Simulation summary

At the r2SCAN meta-GGA level, NdCuGe2 [Cmcm] shows an elastic modulus c44 of 47.6 GPa, an elastic modulus c55 of 58.8 GPa and an elastic modulus c66 of 52.7 GPa.